DFT results

aluminum nitride, W on the Al site (WAl), charge +2, spin 1/2, about Cs symmetry, nucleus: Al with 4 N at 1.87 to 1.96 Å, 3.23 Å from the atom with the most spin; r²SCAN on HSE06 geometries (remark: the isotropic part lacks core polarization); isotropic ²⁷Al HFCC 28.5 MHz; ²⁷Al dipolar hyperfine coupling b (A∥ = a_iso + 2b) 2.88 MHz